Crystal & System & Method & Remark & Mean Born effective charge of Hf [e] & Mean Born effective charge of Zr [e] & Mean Born effective charge of O [e] & Mean Born effective charge of N [e] \\
\hline
Hf₀.₅Zr₀.₅O₂ with the monoclinic P21/c structure, N incorporated on 3.12% of anion sites, O-site vacancies (1.56%) providing charge compensation & lattice-matched to the polar phase's (111) plane under -2% biaxial strain, own minimum-energy orientation, cation disorder from a single Hf₁₆Zr₁₆O₆₁N₂ SQS & r²SCAN+rVV10 & the monoclinic phase is strongly distorted & 5.17 & 5.26 & -2.63 & -3.20 \\